According to r2SCAN+rVV10, Hg3GaAsSCl4 (No. 186) has an energy above hull of 0.0 meV/atom, a cohesive energy of 2.50 eV/atom, a density of 5.69 g/cm³ and a formation energy with spin-orbit coupling of -0.841 eV/atom.